First-principles data

crystal & space group & theory & result \\
\hline
As3AuO6 & P2/m, No. 10 & PBEsol & V/N 13.1 Å3/atom \\
Bi3Ga4Sb & P-43m, No. 215 & r²SCAN & ρ_calc 6.834 g/cm^3; avg. NN distance rNN 2.707 Å; cell parameter a 6.297 Å; mean Sb-site bond distance (CN = 4) 2.687 Å \\